{"compound": "TaW3C4", "space_group": "P-6m2", "method": "DFT-r2SCAN", "volume [Å³ per atom]": 10.7}
{"compound": "Fe5RhO9", "space_group": "P3c1", "method": "DFT-r2SCAN", "volume [Å³ per atom]": 10.1}